Computed values

* AsBePSn [I2<sub>1</sub>2<sub>1</sub>2<sub>1</sub>, No. 24]: DFT-PBEsol lowest optical phonon frequency at Γ (imaginary shown as negative) 85.19 cm⁻¹, directionally averaged lattice thermal conductivity κ<sub>L</sub> at 300 K 22.43 W/mK, orientation-averaged phonon thermal conductivity at 300 K for isotopically pure material 24.00 W/mK
* PSi [P-3m1, No. 164], ε<sub>biax</sub> = +1% in the (0001) plane, all other strains zero: rev-vdW-DF2 strain energy 2.470 meV/atom, half-trace of the in-plane stress tensor (compression negative) 1.964 GPa
* BaCd3O4 [Cmmm]: DFT-PBEsol enthalpy of formation -1.3 eV atom⁻¹
* MnP-type IrSi [Pnma]: DFT (LDA) D(E) averaged from about 0.4 eV below to about 0.4 eV above E<sub>F</sub> 0.400 states/eV per atom
* ordered Ca<sub>2</sub>SiSe<sub>3.5</sub>S<sub>0.5</sub> [Pm, No. 6], +0.8% biaxial strain parallel to (100): DFT-r2SCAN lowest optical phonon frequency at Γ (imaginary shown as negative) 15.05 cm⁻¹, average ε<sub>∞</sub> 5.321, mean long-wavelength refractive index 2.307
* V<sub>2</sub>Al<sub>5</sub>Zn intermetallic [Cmmm, No. 65]: AM05 (remark: doubtful: it includes the strain energy of another functional's geometry) enthalpy of formation -0.2 eV atom⁻¹
* PtZnIn [F-43m]: DFT (LDA) volume per atom 19 Å³ per atom
* Cl<sub>2</sub>I<sub>4</sub>Rb<sub>2</sub>Zr [C2/m, No. 12], +1.5% biaxial strain parallel to (001): DFT-PBEsol strain energy 1.393 meV/atom, half-trace of the in-plane stress tensor (compression negative) 0.386 GPa